Q: What does LAK with a full core hole on r2SCAN geometries give for an O atom (neighbours Ga at 1.87 Å (which has 4 O), Ga at 1.88 Å (4 O), In at 2.16 Å (5 O); 2.72 Å from the defect) at an O vacancy (charge +2; the missing O was bonded to 2 In and 1 Ga; nearest metals In at 2.2 Å, Ga at 2.8 Å, In at 3.0 Å, Zn at 3.2 Å and Ga at 3.3 Å) in amorphous multicomponent oxide with In, Ga and Zn cations in a mole ratio of 1:3:2 (1 eV broadening, energy scale calibrated to ZnO's measured peak) (remark: such values missed their lab check; a learned potential made the glass)?
A: The onset of the O K-edge absorption (where the cross-section reaches 0.25 Mb) is 531.99 eV, the centroid of the O K-edge absorption (over 528 to 548 eV) is 538.21 eV, the peak energy of the O K-edge absorption (1st of 2 peaks) is 535.3 eV and the peak energy of the O K-edge absorption (2nd of 2 peaks) is 540.5 eV.

Task: estimate the r2SCAN with a full core hole result for an O atom (neighbours Ga at 1.86 Å (which has 4 O), Zn at 2.06 Å (5 O), In at 2.22 Å (6 O)) in a-InGaZnO₄ obtained at a quenching rate of 270 K ps⁻¹ (defect-free, quenched sample 7, 1 eV broadening, energy scale calibrated to ZnO's measured peak) (remark: such values missed their lab check; a learned potential made the glass).
Answer: onset of the O K-edge absorption (where the cross-section reaches 0.25 Mb) 531.76 eV, centroid of the O K-edge absorption (over 528 to 548 eV) 538.15 eV, peak energy of the O K-edge absorption (1st of 3 peaks) 534.3 eV, peak energy of the O K-edge absorption (2nd of 3 peaks) 537.9 eV and peak energy of the O K-edge absorption (3rd of 3 peaks) 544.3 eV

Task: estimate the r2SCAN with a full core hole result for an O atom (neighbours Zn at 1.90 Å (which has 4 O), Zn at 1.90 Å (4 O), Zn at 1.91 Å (4 O)) in amorphous Ga-Zn-O with Ga:Zn = 1:2 (defect-free, quenched sample 3, 1 eV broadening, energy scale calibrated to ZnO's measured peak) (remark: such values missed their lab check; a learned potential made the glass).
Answer: onset of the O K-edge absorption (where the cross-section reaches 0.25 Mb) 531.47 eV, centroid of the O K-edge absorption (over 528 to 548 eV) 538.54 eV, peak energy of the O K-edge absorption (1st of 3 peaks) 534.4 eV, peak energy of the O K-edge absorption (2nd of 3 peaks) 536.6 eV and peak energy of the O K-edge absorption (3rd of 3 peaks) 542.2 eV

Task: estimate the r2SCAN with half a core hole result for an O atom (neighbours Ga at 1.86 Å (which has 4 O), Ga at 1.94 Å (6 O), In at 2.13 Å (6 O)) in amorphous In-Ga-O with In:Ga = 1:5 (defect-free, quenched sample 8, 1 eV broadening, energy scale calibrated to ZnO's measured peak) (remark: such values missed their lab check; a learned potential made the glass).
Answer: onset of the O K-edge absorption (where the cross-section reaches 0.25 Mb) 531.99 eV, centroid of the O K-edge absorption (over 528 to 548 eV) 539.20 eV, peak energy of the O K-edge absorption (1st of 4 peaks) 534.0 eV, peak energy of the O K-edge absorption (2nd of 4 peaks) 538.6 eV, peak energy of the O K-edge absorption (3rd of 4 peaks) 543.8 eV and peak energy of the O K-edge absorption (4th of 4 peaks) 547.1 eV

Task: estimate the r2SCAN with a full core hole result for an O atom (neighbours Ga at 1.85 Å (which has 5 O), Ga at 1.96 Å (5 O), In at 2.08 Å (5 O)) in amorphous In-Ga-O with In:Ga = 2:1 (defect-free, quenched sample 5, 1 eV broadening, energy scale calibrated to ZnO's measured peak) (remark: such values missed their lab check; a learned potential made the glass).
Answer: onset of the O K-edge absorption (where the cross-section reaches 0.25 Mb) 532.16 eV, centroid of the O K-edge absorption (over 528 to 548 eV) 538.94 eV, peak energy of the O K-edge absorption (1st of 2 peaks) 534.8 eV and peak energy of the O K-edge absorption (2nd of 2 peaks) 540.3 eV

Task: estimate the r2SCAN with a full core hole result for an O atom (neighbours Ga at 1.84 Å (which has 4 O), In at 2.16 Å (6 O), In at 2.18 Å (6 O), In at 2.52 Å (6 O)) in amorphous In-Ga-O with In:Ga = 3:1 (defect-free, quenched sample 5, 1 eV broadening, energy scale calibrated to ZnO's measured peak) (remark: such values missed their lab check; a learned potential made the glass).
Answer: onset of the O K-edge absorption (where the cross-section reaches 0.25 Mb) 532.21 eV, centroid of the O K-edge absorption (over 528 to 548 eV) 538.27 eV, peak energy of the O K-edge absorption (1st of 3 peaks) 534.0 eV, peak energy of the O K-edge absorption (2nd of 3 peaks) 538.2 eV and peak energy of the O K-edge absorption (3rd of 3 peaks) 541.8 eV

Q: What does r2SCAN with half a core hole give for an O atom (neighbours Ga at 1.83 Å (which has 4 O), In at 2.08 Å (5 O), In at 2.22 Å (6 O)) in amorphous In-Ga-O with In:Ga = 1:1 (defect-free, quenched sample 5, 1 eV broadening, energy scale calibrated to ZnO's measured peak) (remark: such values missed their lab check; a learned potential made the glass)?
A: The onset of the O K-edge absorption (where the cross-section reaches 0.25 Mb) is 531.63 eV, the centroid of the O K-edge absorption (over 528 to 548 eV) is 538.81 eV, the peak energy of the O K-edge absorption (1st of 5 peaks) is 533.1 eV, the peak energy of the O K-edge absorption (2nd of 5 peaks) is 534.4 eV, the peak energy of the O K-edge absorption (3rd of 5 peaks) is 536.3 eV and the peak energy of the O K-edge absorption (4th of 5 peaks) is 539.1 eV.

Q: What does r2SCAN with half a core hole give for an O atom (neighbours Ga at 1.77 Å (which has 4 O), Ga at 1.85 Å (3 O), Zn at 2.20 Å (5 O); 3.14 Å from the defect) at an O vacancy (charge 0; the missing O was bonded to 2 Ga and 2 Zn; nearest metals Ga at 1.6 Å, Ga at 1.8 Å, Zn at 2.5 Å, Zn at 2.6 Å and Zn at 2.8 Å) in amorphous Ga-Zn-O with Ga:Zn = 2:1 (1 eV broadening, energy scale calibrated to ZnO's measured peak) (remark: such values missed their lab check; a learned potential made the glass)?
A: The onset of the O K-edge absorption (where the cross-section reaches 0.25 Mb) is 531.84 eV, the centroid of the O K-edge absorption (over 528 to 548 eV) is 539.25 eV, the peak energy of the O K-edge absorption (1st of 3 peaks) is 533.7 eV, the peak energy of the O K-edge absorption (2nd of 3 peaks) is 535.8 eV and the peak energy of the O K-edge absorption (3rd of 3 peaks) is 539.1 eV.

Task: estimate the LAK with a full core hole on r2SCAN geometries result for an O atom (neighbours Ga at 1.85 Å (which has 4 O), Zn at 1.93 Å (4 O), Zn at 2.09 Å (3 O), Zn at 2.13 Å (3 O); 3.22 Å from the defect) at an O vacancy (charge 0; the missing O was bonded to 1 Ga and 3 Zn; nearest metals Zn at 1.5 Å, Zn at 1.6 Å, Zn at 1.9 Å, Ga at 1.9 Å and Zn at 3.7 Å) in amorphous Ga-Zn-O with Ga:Zn = 1:1 (1 eV broadening, energy scale calibrated to ZnO's measured peak) (remark: such values missed their lab check; a learned potential made the glass).
Answer: onset of the O K-edge absorption (where the cross-section reaches 0.25 Mb) 532.04 eV, centroid of the O K-edge absorption (over 528 to 548 eV) 538.84 eV, peak energy of the O K-edge absorption (1st of 3 peaks) 534.0 eV, peak energy of the O K-edge absorption (2nd of 3 peaks) 538.1 eV and peak energy of the O K-edge absorption (3rd of 3 peaks) 542.7 eV

Task: estimate the r2SCAN with half a core hole result for an O atom (neighbours Ga at 1.84 Å (which has 4 O), Zn at 1.90 Å (4 O), Zn at 1.98 Å (4 O)) in amorphous Ga-Zn-O with Ga:Zn = 1:5 (defect-free, quenched sample 2, 1 eV broadening, energy scale calibrated to ZnO's measured peak) (remark: such values missed their lab check; a learned potential made the glass).
Answer: onset of the O K-edge absorption (where the cross-section reaches 0.25 Mb) 532.02 eV, centroid of the O K-edge absorption (over 528 to 548 eV) 538.74 eV and peak energy of the O K-edge absorption (the only peak) 537.1 eV

Q: What does r2SCAN with half a core hole give for an O atom (neighbours In at 2.15 Å (which has 5 O), In at 2.17 Å (6 O), In at 2.18 Å (5 O), Zn at 2.24 Å (5 O)) in amorphous In-Zn-O with In:Zn = 5:1 (defect-free, quenched sample 1, 1 eV broadening, energy scale calibrated to ZnO's measured peak) (remark: such values missed their lab check; a learned potential made the glass)?
A: The onset of the O K-edge absorption (where the cross-section reaches 0.25 Mb) is 531.34 eV, the centroid of the O K-edge absorption (over 528 to 548 eV) is 538.10 eV, the peak energy of the O K-edge absorption (1st of 3 peaks) is 533.9 eV, the peak energy of the O K-edge absorption (2nd of 3 peaks) is 537.0 eV and the peak energy of the O K-edge absorption (3rd of 3 peaks) is 539.6 eV.

Q: What does LAK with a full core hole on r2SCAN geometries give for an O atom (neighbours Ga at 1.85 Å (which has 4 O), Ga at 1.98 Å (5 O), In at 2.20 Å (6 O), Zn at 2.24 Å (5 O)) in amorphous multicomponent oxide with In, Ga and Zn cations in a mole ratio of 1:4:1 (defect-free, quenched sample 3, 1 eV broadening, energy scale calibrated to ZnO's measured peak) (remark: such values missed their lab check; a learned potential made the glass)?
A: The onset of the O K-edge absorption (where the cross-section reaches 0.25 Mb) is 532.88 eV, the centroid of the O K-edge absorption (over 528 to 548 eV) is 538.44 eV, the peak energy of the O K-edge absorption (1st of 2 peaks) is 535.1 eV and the peak energy of the O K-edge absorption (2nd of 2 peaks) is 546.6 eV.

Q: What does r2SCAN with a full core hole give for an O atom (neighbours Ga at 1.85 Å (which has 4 O), In at 2.10 Å (5 O), In at 2.16 Å (5 O)) in amorphous In-Ga-O with In:Ga = 1:2 (defect-free, quenched sample 5, 1 eV broadening, energy scale calibrated to ZnO's measured peak) (remark: such values missed their lab check; a learned potential made the glass)?
A: The onset of the O K-edge absorption (where the cross-section reaches 0.25 Mb) is 532.01 eV, the centroid of the O K-edge absorption (over 528 to 548 eV) is 538.38 eV, the peak energy of the O K-edge absorption (1st of 4 peaks) is 533.6 eV, the peak energy of the O K-edge absorption (2nd of 4 peaks) is 535.9 eV, the peak energy of the O K-edge absorption (3rd of 4 peaks) is 539.2 eV and the peak energy of the O K-edge absorption (4th of 4 peaks) is 546.2 eV.

Q: What does r2SCAN with half a core hole give for an O atom (neighbours Ga at 1.82 Å (which has 4 O), Ga at 1.83 Å (4 O), In at 2.11 Å (6 O)) in amorphous multicomponent oxide with In, Ga and Zn cations in a mole ratio of 3:2:1 (defect-free, quenched sample 4, 1 eV broadening, energy scale calibrated to ZnO's measured peak) (remark: such values missed their lab check; a learned potential made the glass)?
A: The onset of the O K-edge absorption (where the cross-section reaches 0.25 Mb) is 532.44 eV, the centroid of the O K-edge absorption (over 528 to 548 eV) is 539.49 eV, the peak energy of the O K-edge absorption (1st of 4 peaks) is 534.4 eV, the peak energy of the O K-edge absorption (2nd of 4 peaks) is 537.8 eV, the peak energy of the O K-edge absorption (3rd of 4 peaks) is 541.1 eV and the peak energy of the O K-edge absorption (4th of 4 peaks) is 546.5 eV.

Q: What does LAK with a full core hole on r2SCAN geometries give for an O atom (neighbours Ga at 1.87 Å (which has 5 O), Ga at 1.95 Å (6 O), Ga at 1.98 Å (5 O), Ga at 2.34 Å (4 O); 3.74 Å from the defect) at an O vacancy (charge 0; the missing O was bonded to 3 Ga; nearest metals Ga at 1.5 Å, Ga at 1.6 Å, Ga at 2.2 Å, Ga at 3.1 Å and Zn at 3.5 Å) in amorphous Ga-Zn oxide (Ga:Zn = 5:1) (1 eV broadening, energy scale calibrated to ZnO's measured peak) (remark: such values missed their lab check; a learned potential made the glass)?
A: The onset of the O K-edge absorption (where the cross-section reaches 0.25 Mb) is 532.78 eV, the centroid of the O K-edge absorption (over 528 to 548 eV) is 539.16 eV, the peak energy of the O K-edge absorption (1st of 3 peaks) is 534.7 eV, the peak energy of the O K-edge absorption (2nd of 3 peaks) is 539.5 eV and the peak energy of the O K-edge absorption (3rd of 3 peaks) is 545.8 eV.

Task: estimate the r2SCAN with half a core hole result for an O atom (neighbours Zn at 1.90 Å (which has 5 O), Zn at 1.99 Å (5 O), In at 2.12 Å (6 O), In at 2.27 Å (5 O)) in amorphous In-Zn oxide (In:Zn = 1:2) (defect-free, quenched sample 7, 1 eV broadening, energy scale calibrated to ZnO's measured peak) (remark: such values missed their lab check; a learned potential made the glass).
Answer: onset of the O K-edge absorption (where the cross-section reaches 0.25 Mb) 531.96 eV, centroid of the O K-edge absorption (over 528 to 548 eV) 538.86 eV, peak energy of the O K-edge absorption (1st of 4 peaks) 535.0 eV, peak energy of the O K-edge absorption (2nd of 4 peaks) 536.5 eV, peak energy of the O K-edge absorption (3rd of 4 peaks) 542.6 eV and peak energy of the O K-edge absorption (4th of 4 peaks) 547.0 eV